compound	symmetry	system	method	remark	result
Ga2CdZn3N2O4	#1	-	DFT-PBEsol	-	mh* (harmonic average over directions) 0.439 m_0
Y7Ni2TeSe	Imm2	+0.5% uniaxial strain along [001]	DFT-r2SCAN	-	strain energy Es 0.151 meV atom⁻¹; stress along the uniaxial loading direction (positive for tension) 0.339 GPa
PdPt3Hf4	#6	-	DFT (LDA)	-	average volume per atom 17.8 Å3/atom
H8TiP2F6	#164	-	DFT (LDA)	doubtful	average electron effective mass 4.76 m_0
ε-InAu3	-	applied [010]–[100] shear of +2.25%	DFT-r2SCAN	-	average DOS within approximately ±0.2 eV of the Fermi level 0.292 states/eV per atom; strain energy Es 1.053 meV atom⁻¹; shear stress component 0.737 GPa
CdSiP2	#122	-0.75% equibiaxial strain in (001)	DFT-PBEsol	-	average electron effective mass 0.33 m_0
YSO	#1	Cm-ordered, unlike-pair fraction 64%	DFT (LDA)	-	calculated energy gap 2.15 eV
MnIr4	#12	under 4 GPa	rMS-RPBEl	-	net spin moment 0.00 μ_B/atom
Ga2ZnGeO6	#187	-	DFT-PBEsol	-	average DOS within approximately ±0.2 eV of the Fermi level 0.074 states/eV per atom
RbTlZn2Sb2	P-3m1	-	DFT-PBEsol	-	bulk elastic modulus 31 GPa
Al4SnGeTe2	I-4	-2.4% uniaxial strain along [110]	DFT-HSE06	doubtful	average electron effective mass 0.22 m_0
YLuIn2O6	P-3m1	-	HLE16	-	average electron effective mass 0.42 m_0